First-principles data

Rh5Mg2B2P (space group P4/mbm); r²SCAN (remark: metallic, and in good metals electrons carry most of the heat); Pugh's ductility index (B/G): 2.80; longitudinal elastic wave velocity (v_l): 6.14 km/s; v_t: 3.02 km/s; Debye sound velocity v_D: 3.39 km/s; Debye temperature (Θ_D): 437 K; minimum lattice thermal conductivity κ_min: 1.3 W/m·K
Hg2Mg2OF6 (space group Fd-3m); r²SCAN; Pugh's ductility index (B/G): 2.81; longitudinal elastic wave velocity (v_l): 4.80 km/s; v_t: 2.36 km/s; Debye sound velocity v_D: 2.65 km/s; Debye temperature (Θ_D): 340 K; minimum lattice thermal conductivity κ_min: 0.99 W/m·K
Ag2BaGeS4 (space group I222); r²SCAN; Pugh's ductility index (B/G): 2.34; longitudinal elastic wave velocity (v_l): 3.72 km/s; v_t: 1.94 km/s; Debye sound velocity v_D: 2.17 km/s; Debye temperature (Θ_D): 224 K; minimum lattice thermal conductivity κ_min: 0.51 W/m·K
MnMo4SiB2 (space group I4/mcm); r²SCAN (remark: metallic, and in good metals electrons carry most of the heat); Pugh's ductility index (B/G): 1.77; longitudinal elastic wave velocity (v_l): 7.45 km/s; v_t: 4.23 km/s; Debye sound velocity v_D: 4.70 km/s; Debye temperature (Θ_D): 609 K; minimum lattice thermal conductivity κ_min: 1.7 W/m·K
AgMg4Y3 (space group P4/mmm); r²SCAN (remark: metallic, and in good metals electrons carry most of the heat); Pugh's ductility index (B/G): 2.02; longitudinal elastic wave velocity (v_l): 4.48 km/s; v_t: 2.45 km/s; Debye sound velocity v_D: 2.73 km/s; Debye temperature (Θ_D): 277 K; minimum lattice thermal conductivity κ_min: 0.61 W/m·K
C2H5Li2NO6S (space group Pna21); r²SCAN+rVV10; Pugh's ductility index (B/G): 2.25; longitudinal elastic wave velocity (v_l): 5.36 km/s; v_t: 2.83 km/s; Debye sound velocity v_D: 3.16 km/s; Debye temperature (Θ_D): 454 K; minimum lattice thermal conductivity κ_min: 1.4 W/m·K
YbCsP2O7 (space group P2_1/c); r²SCAN; Pugh's ductility index (B/G): 1.59; longitudinal elastic wave velocity (v_l): 4.29 km/s; v_t: 2.51 km/s; Debye sound velocity v_D: 2.78 km/s; Debye temperature (Θ_D): 326 K; minimum lattice thermal conductivity κ_min: 0.80 W/m·K
Hf6O (space group R-3); r²SCAN (remark: metallic, and in good metals electrons carry most of the heat); Pugh's ductility index (B/G): 1.73; longitudinal elastic wave velocity (v_l): 4.24 km/s; v_t: 2.42 km/s; Debye sound velocity v_D: 2.69 km/s; Debye temperature (Θ_D): 298 K; minimum lattice thermal conductivity κ_min: 0.70 W/m·K
Zn2Ag2Ba3 (space group Immm); r²SCAN (remark: metallic, and in good metals electrons carry most of the heat); Pugh's ductility index (B/G): 3.59; longitudinal elastic wave velocity (v_l): 2.37 km/s; v_t: 1.07 km/s; Debye sound velocity v_D: 1.21 km/s; Debye temperature (Θ_D): 112 K; minimum lattice thermal conductivity κ_min: 0.24 W/m·K
Bi2ZnSr2 (space group Cmc2_1); r²SCAN+rVV10; Pugh's ductility index (B/G): 1.75; longitudinal elastic wave velocity (v_l): 2.99 km/s; v_t: 1.70 km/s; Debye sound velocity v_D: 1.89 km/s; Debye temperature (Θ_D): 175 K; minimum lattice thermal conductivity κ_min: 0.34 W/m·K
Al3Ir2NiHfSc2 (space group Amm2); r²SCAN (remark: metallic, and in good metals electrons carry most of the heat); Pugh's ductility index (B/G): 3.50; longitudinal elastic wave velocity (v_l): 4.79 km/s; v_t: 2.18 km/s; Debye sound velocity v_D: 2.46 km/s; Debye temperature (Θ_D): 287 K; minimum lattice thermal conductivity κ_min: 0.78 W/m·K
Sc2Ru5AlSi2 (space group P4/mbm); r²SCAN (remark: metallic, and in good metals electrons carry most of the heat); Pugh's ductility index (B/G): 2.07; longitudinal elastic wave velocity (v_l): 6.51 km/s; v_t: 3.53 km/s; Debye sound velocity v_D: 3.93 km/s; Debye temperature (Θ_D): 477 K; minimum lattice thermal conductivity κ_min: 1.3 W/m·K
Ga2Ni9Ge (space group P4/mmm); r²SCAN (remark: metallic, and in good metals electrons carry most of the heat); Pugh's ductility index (B/G): 2.07; longitudinal elastic wave velocity (v_l): 6.06 km/s; v_t: 3.29 km/s; Debye sound velocity v_D: 3.67 km/s; Debye temperature (Θ_D): 490 K; minimum lattice thermal conductivity κ_min: 1.4 W/m·K
La3RhIn5 (space group P-62m); r²SCAN (remark: metallic, and in good metals electrons carry most of the heat); Pugh's ductility index (B/G): 1.73; longitudinal elastic wave velocity (v_l): 3.87 km/s; v_t: 2.21 km/s; Debye sound velocity v_D: 2.46 km/s; Debye temperature (Θ_D): 244 K; minimum lattice thermal conductivity κ_min: 0.52 W/m·K
MoSb2Se (space group P21/c); r²SCAN (remark: metallic, and in good metals electrons carry most of the heat); Pugh's ductility index (B/G): 1.65; longitudinal elastic wave velocity (v_l): 3.57 km/s; v_t: 2.07 km/s; Debye sound velocity v_D: 2.29 km/s; Debye temperature (Θ_D): 232 K; minimum lattice thermal conductivity κ_min: 0.50 W/m·K
Ca3CuIn3Ge2 (space group P-62m); r²SCAN (remark: metallic, and in good metals electrons carry most of the heat); Pugh's ductility index (B/G): 1.39; longitudinal elastic wave velocity (v_l): 4.52 km/s; v_t: 2.74 km/s; Debye sound velocity v_D: 3.03 km/s; Debye temperature (Θ_D): 318 K; minimum lattice thermal conductivity κ_min: 0.69 W/m·K
IrTi3O (space group Cmcm); r²SCAN (remark: metallic, and in good metals electrons carry most of the heat); Pugh's ductility index (B/G): 2.18; longitudinal elastic wave velocity (v_l): 6.20 km/s; v_t: 3.31 km/s; Debye sound velocity v_D: 3.70 km/s; Debye temperature (Θ_D): 463 K; minimum lattice thermal conductivity κ_min: 1.3 W/m·K
Co2Y2Si2C (space group C2/m); r²SCAN (remark: metallic, and in good metals electrons carry most of the heat); Pugh's ductility index (B/G): 1.52; longitudinal elastic wave velocity (v_l): 6.50 km/s; v_t: 3.85 km/s; Debye sound velocity v_D: 4.26 km/s; Debye temperature (Θ_D): 511 K; minimum lattice thermal conductivity κ_min: 1.3 W/m·K
Ti11SrO20 (space group P-1); r²SCAN+U; Pugh's ductility index (B/G): 1.97; longitudinal elastic wave velocity (v_l): 7.65 km/s; v_t: 4.21 km/s; Debye sound velocity v_D: 4.69 km/s; Debye temperature (Θ_D): 625 K; minimum lattice thermal conductivity κ_min: 1.8 W/m·K
La6SeS5 (space group C2/m); r²SCAN+rVV10 (remark: metallic, and in good metals electrons carry most of the heat); Pugh's ductility index (B/G): 2.08; longitudinal elastic wave velocity (v_l): 4.92 km/s; v_t: 2.66 km/s; Debye sound velocity v_D: 2.97 km/s; Debye temperature (Θ_D): 300 K; minimum lattice thermal conductivity κ_min: 0.65 W/m·K
GaNbTi2 (space group Cmcm); r²SCAN (remark: metallic, and in good metals electrons carry most of the heat); Pugh's ductility index (B/G): 2.16; longitudinal elastic wave velocity (v_l): 5.85 km/s; v_t: 3.13 km/s; Debye sound velocity v_D: 3.50 km/s; Debye temperature (Θ_D): 410 K; minimum lattice thermal conductivity κ_min: 1.0 W/m·K
SrSi2O5 (space group Cmce); r²SCAN; Pugh's ductility index (B/G): 1.67; longitudinal elastic wave velocity (v_l): 7.40 km/s; v_t: 4.27 km/s; Debye sound velocity v_D: 4.74 km/s; Debye temperature (Θ_D): 649 K; minimum lattice thermal conductivity κ_min: 1.9 W/m·K
Au2PtPd3 (space group Cmmm); r²SCAN (remark: metallic, and in good metals electrons carry most of the heat); Pugh's ductility index (B/G): 4.24; longitudinal elastic wave velocity (v_l): 3.92 km/s; v_t: 1.66 km/s; Debye sound velocity v_D: 1.88 km/s; Debye temperature (Θ_D): 223 K; minimum lattice thermal conductivity κ_min: 0.64 W/m·K
MoHfO4 (space group C2/m); r²SCAN+U; Pugh's ductility index (B/G): 2.28; longitudinal elastic wave velocity (v_l): 6.87 km/s; v_t: 3.61 km/s; Debye sound velocity v_D: 4.04 km/s; Debye temperature (Θ_D): 524 K; minimum lattice thermal conductivity κ_min: 1.5 W/m·K